Calculated properties

At the r2SCAN+U level, CoNiO2 in #123 shows a calculated Eg^dir of 3.06 eV.
According to HSE, TaTl3Se4 in #217 has an average volume per atom of 32.2 Å³ per atom.
At the GGA-PBE level, rhombohedral GeTe shows a calculated Eg^dir of 0.77 eV.
At the r²SCAN level, Cs2ZnPdCl6 in Fm-3m shows a total magnetic moment per atom of 0.00 μB per atom.
At the r²SCAN level, CuMnF5 in C2/c shows a largest atom-resolved magnetic moment of 3.15 Bohr magnetons, a magnetic polarization J of 0.40 T, an absolute value of the spin polarization at EF of 100 % and a ferromagnetic stabilization energy relative to the lowest competing magnetic order of -70 meV per magnetic atom.
At the r²SCAN level, GdSr2NaTe4 in #139 shows a total magnetic moment per atom of 0.00 μB per atom.
According to GGA-PBE, Hf2WOs3 in P63/mmc has a G of 79 GPa and a modulus of elasticity of 215 GPa.
According to r²SCAN, NpTl4O5 in #87 has an E_form of -1.72 eV per atom.
According to HSE, LiPb2TaO5 in P4mm has a calculated electronic band gap of 2.96 eV.
At the the learned potential PET-MAD, at its own relaxed structure and not DFT's level, Bi2Cs6F in #225 shows a MLIP-relaxed volume of 46.72 Å³ per atom, a MLIP formation energy of the MLIP-relaxed structure of -0.986 eV per atom and an energy above hull after MLIP-only relaxation of 55 meV atom⁻¹.
When ZnSe (F-43m) is measured, the bulk modulus is 62.4 GPa (zincblende). According to r²SCAN, zinc-blende ZnSe in F-43m has a bulk modulus K of 65 GPa.
According to GGA-PBE, Zr2Hf3Y2O13 in #1 has an E_form of -3.48 eV per atom.
According to vdW-DF-cx, NbLi4Se2Cl3 in #160 has an average volume per atom of 16.9 Å³ per atom.
At the r²SCAN level, AuBa2 in #62 shows a total magnetic moment per atom of 0.00 μB per atom.
At the r²SCAN level, Na2PtH6 in I4/mmm shows an average volume per atom of 12.6 Å³ per atom.
According to r2SCAN+rVV10, Be2I3Cl in C2 has a volumetric mass density of 4.02 g cm⁻³, an energy above the convex hull of competing phases of 34 meV atom⁻¹ and an E_coh per atom of 3.12 eV per atom.
At the r2SCAN+U level, CrSbO3 in #62 shows a largest atom-resolved magnetic moment of 2.45 Bohr magnetons, a magnetic polarization J of 0.00 T and a ferromagnetic stabilization energy relative to the lowest competing magnetic order of -4 meV per magnetic atom.
According to r²SCAN, ScSbTe in #129 (spin-paired calculation) has a volumetric mass density of 6.37 g cm⁻³, an E_coh per atom of 3.92 eV per atom and an electronic DOS g(EF) of 0.18 per eV per atom.
According to GGA-PBE, elpasolite GaLiK2F6 has a volumetric mass density of 3.35 g cm⁻³, an energy above the convex hull of competing phases of -23 meV atom⁻¹ and an E_coh per atom of 4.13 eV per atom.
At the r2SCAN+rVV10 level, Mo3N4Te7I4 in #1 shows an E_form of -0.16 eV per atom.
At the PBEsol+DMFT at 600 K level, Fe2La2O3S2 in #139 shows a magnetic-ion contribution to the states at the poorer edge of that gap of 77 %.
According to r2SCAN+U, KGaO2 in I-42d has an E_form of -2.12 eV per atom.
According to r2SCAN linear response, OsNaO3 in #167 has a width of the magnon spectrum calculated by linear response of 241 meV, a Weiss temperature from linear-response exchange parameters of -624 K and a magnon velocity vm calculated by the linear-response method of 84.1 km s⁻¹.
According to r²SCAN, ScNiAs in F-43m has a volumetric mass density of 6.10 g cm⁻³, an energy above the convex hull of competing phases of 7 meV atom⁻¹ and an E_coh per atom of 4.93 eV per atom.